DFT results

| formula | symmetry | system | theory | remark | result |
|---|---|---|---|---|---|
| Mg$_{2}$AlSbN$_{4}$ | Pmn2$_{1}$ | - | HSE06 hybrid DFT | - | theoretical E$_{g}$^dir 3.10 eV; theoretical band gap including spin-orbit coupling 3.09 eV |
| ZrTcGe | P$\bar{6}$2m | - | DFT (PBEsol) | - | E$_{form}$ -0.8 eV/atom |
| Ag4MgBeSi2Se8 | P-4 | - | r2SCAN meta-GGA | - | ε$_{elec}$ from r2SCAN 6.50 |
| CdIn2SnP4 | I-4 | temperature: 300 | r2SCAN+rVV10 | - | lattice thermal conductivity along the most conductive direction at 300 K (BTE, r2SCAN) 25.33 W/mK; directionally averaged lattice thermal conductivity κ$_{l}$ at 300 K for a monoisotopic composition (Peierls–Boltzmann equation, r2SCAN) 25.82 W/mK; four-phonon (4ph) share of scattering among the phonons responsible for heat transport at 300 K from the Peierls–Boltzmann equation in r2SCAN 20.8 %; phonon MFP at 50% of cumulative κ$_{L}$ at 300 K from the Boltzmann transport equation with r2SCAN 394.5 nm; aa component of the lattice thermal conductivity tensor at 300 K (BTE with r2SCAN force constants) 25.33 W/mK; κ$_{L}$ along b at 300 K (r2SCAN, phonon BTE) 25.33 W/mK |
| Ba$_{2}$CaWO$_{6}$ | I4/m | - | r2SCAN+U | - | E$_{form}$ -3.1 eV/atom |
| Ba6Gd2Te3O18 | I4/mmm | - | HSE06 hybrid DFT | - | theoretical E$_{g}$^dir 4.82 eV |
| Zr$_{6}$NbS$_{8}$ | Fm$\bar{3}$m | - | r2SCAN meta-GGA | the magnetic order is undecided | total magnetic moment per atom 0.0 Bohr magnetons per atom |
| Fe$_{2}$CrW$_{2}$N$_{5}$ | R3m | - | HSE06 hybrid DFT | - | theoretical bandgap 0.7 eV |